NiSiAsP2 in Cm, #8 by r²SCAN => principal EFG component V_zz at the Ni site 2.71 ×10²¹ V/m², η_Q(Ni) 0.55, magnitude of the Ni quadrupole coupling constant 10.6 MHz, max. NQR freq. (Ni) 5.58 MHz, principal EFG component V_zz at the Si site -3.65 ×10²¹ V/m², η_Q(Si) 0.07
Pb2EuS3 in P-3m1, #164 by r2SCAN+rVV10 => volume-normalised absorption cross-section of a small spherical particle in water over 400–700 nm 2.6 μm²/μm³, volume-normalised absorption cross-section of a small spherical particle in water over 700–1350 nm 2.7 μm²/μm³
α-Hf2O(PO4)2 in C2/m by r²SCAN => electron density-of-states effective mass 3.5 m₀, effective density of states in the conduction band at 300 K 1.6e+20 per cm³, energy of the next conduction band above the lowest one 0.16 eV, effective mass of a hole (m*_h) 4.2 m₀, m_h* (DOS) 6.8 m₀, effective density of states for holes at T = 300 K 4.4e+20 per cm³
SrCaY2S4 in P2/m by r²SCAN => magnitude of the Ca quadrupole coupling constant 0.416 MHz, max. NQR freq. (Ca) 0.087 MHz